DFT-r2SCAN run on CeCs3F6 (Fm-3m) finished: maximum spin magnetic moment on a single atom = 0.929 Bohr magnetons
DFT-PBE run on FeGa2Te4 (P-42m), at a pressure of 6 GPa finished: maximum spin magnetic moment on a single atom = 2.916 Bohr magnetons
DFT-PBE run on Br4CoCr3S4, two-dimensional crystal finished: maximum spin magnetic moment on a single atom = 2.848 Bohr magnetons
DFT-PBE run on Co6IrMn4Si6 (Im-3m) finished: maximum spin magnetic moment on a single atom = 3.130 Bohr magnetons
DFT-r2SCAN run on I3LiNiO9 (P-1) finished: maximum spin magnetic moment on a single atom = 1.700 Bohr magnetons
DFT-PBE run on Br3Cl3K2Re (R3m), shear strain of +4.5% between the [0001] and [1-100] directions finished: maximum spin magnetic moment on a single atom = 2.203 Bohr magnetons, E_strain = 1.131 meV atom⁻¹, τ_shear = 0.274 GPa
PBE+U run on NaO5SiV (C2/c) finished: maximum spin magnetic moment on a single atom = 0.000 Bohr magnetons
DFT-r2SCAN run on SrCuVF7 (C2) finished: maximum spin magnetic moment on a single atom = 1.800 Bohr magnetons